Calculated properties

Q: What does r2SCAN meta-GGA give for Eu1 Zn13 (Fm3̄c, #226)?
A: The bare conduction-electron plasma energy E_p is 3.55 eV, the energy of the lowest-lying plasmon is 11.65 eV, the Q_LSP (−ε′/ε″) at 633 nm is 0.12, the solar absorptance of an opaque sample is 33 %, the T_vis of a 10 nm film is 10 % and the mean imaginary part of the interband dielectric function from 800 to 2500 nm is 51.